First-principles data

a Ga dangling bond (backed by three As) near the interface of HfO2 on GaAs(110) (1.0 Å into the GaAs from interface 2, the lower (110) face of GaAs against HfO2, total charge 0, reaction: Ga• + NH3 → Ga-NH2 + H) was studied in r²SCAN + harmonic transition-state theory (remark: one path at one site in one model; the released atom ends up bonded, not free; only H's modes are counted; no tunnelling; not checked against measurements), where its kinetic isotope effect on the reverse rate, hydrogen over deuterium (at 125 °C) equals 2.1 and its kinetic isotope effect on the reverse rate, hydrogen over deuterium (at 400 °C) equals 1.7.
Within HSE06 on r²SCAN+rVV10 geometries, non-polar orthorhombic (Pbcn) HfO2 with Eu on 6.25% of the cation sites and compensating vacancies on 1.56% of the O sites (stress-free, one quasi-random Hf30Eu2O63 cell) (remark: not checked against measurements; 4f levels left out) is found to have a computed band gap (counting any defect levels) of 4.96 eV.
Within DFT (r2SCAN), cleavage fracture on (211) planes in cubic CoAl (Pm-3m, no. 221) (interlayer spacing 1.15 Å at the cut, mixed Co/Al termination on both faces) (remark: alternating moments, which are left out, would lower it) is found to have a traction (at a rigid opening of 1.4 Å) of 22.3 GPa, a traction (at a rigid opening of 1.9 Å) of 12.3 GPa, a traction (at a rigid opening of 2.6 Å) of 5.08 GPa and a traction (at a rigid opening of 3.6 Å) of 1.51 GPa.
C<sub>O</sub>-Si<sub>Zr</sub> in baddeleyite (ZrO<sub>2</sub>) (charge -1, spin 1/2, on the O site with 4 Zr at a mean 2.21 Å, about C1 symmetry, nucleus: C with 1 Si at 1.86 Å and 3 Zr at 2.35 to 2.57 Å, part of the defect and with the most spin) was studied in DD-PBE0 on HSE06 geometries (remark: this charge is never the stable one), where its isotropic ¹³C hyperfine coupling a equals 46.0 MHz, its axial ¹³C hyperfine coupling b (A∥ = a + 2b) equals 59.1 MHz and its net spin on the atom (in its Voronoi cell) equals 0.713 electrons.
A surface Co atom (bonded to 9 Co, and to Cl and Ti of the adsorbate; 0.2 Å above the adsorbate-free surface's top heavy atom) beside the adsorbed product of the step TiCl4 → TiCl3* + Cl* on clean Co(0001) (coverage 1.19 × 10¹⁴ cm⁻²) was studied in RPBE ΔSCF on r²SCAN+rVV10 geometries (remark: its lab check passed, but had no case like this; the product may have lower forms; about the mean of a spin-split line), where its core-level Co 2p3/2 binding-energy shift (relative to the substrate's own line) equals -0.19 eV.
Hf<sub>Al</sub>-V<sub>Al</sub> in theta-Al<sub>2</sub>O<sub>3</sub> (charge +1, spin 3/2, on the Al site with 4 O at a mean 1.77 Å and the Al site with 4 O at a mean 1.77 Å, about Cs symmetry, nucleus: O with 2 Al at 1.80 to 1.89 Å, with the most spin, mean of 2 alike) was studied in r²SCAN on HSE06 geometries (remark: the ground state is unsure), where its quadrupole coupling eQVzz/h of ¹⁷O equals -13.1 MHz and its net spin on the atom (in its Voronoi cell) equals 0.779 electrons.
Within DFT (r2SCAN), Cl migration by the interstitial mechanism in Mo2C (Pbcn) (at the highest saddle for diffusion within the (010) plane, Cl next to 6 Mo and 4 C, host C displaced off the lattice sites) is found to have a shortest Cl-Mo distance of 2.29 Å, a shortest Cl-C distance of 2.74 Å, a distance of Cl from the nearest ideal Mo site (an occupied one) of 1.77 Å and a distance of Cl from the nearest vacated C site of 1.9 Å.
V_Ga near the interface of an Al<sub>2</sub>O<sub>3</sub> layer on the As-terminated In<sub>0.5</sub>Ga<sub>0.5</sub>As(001) surface (8.3 Å from interface 1 toward the In<sub>0.5</sub>Ga<sub>0.5</sub>As bulk, top As-terminated (001) In<sub>0.5</sub>Ga<sub>0.5</sub>As/Al<sub>2</sub>O<sub>3</sub> boundary, bonds to 4 As) was studied in hybrid DFT (HSE06) (remark: one site in one model; one charge is only metastable; the defect moves or rebonds away from this site; not converged with the cell's size; this method missed its lab check), where its transition level above valence band of In0.5Ga0.5As (+1/0) equals 0.88 eV, its transition level below conduction band of In0.5Ga0.5As (+1/0) equals -0.36 eV, its transition level above valence band of amorphous Al2O3 (+1/0) equals 4.94 eV, its transition level below conduction band of amorphous Al2O3 (+1/0) equals 0.50 eV, its transition level above valence band of In0.5Ga0.5As (+1/-3) equals 0.57 eV and its transition level below conduction band of In0.5Ga0.5As (+1/-3) equals -0.05 eV.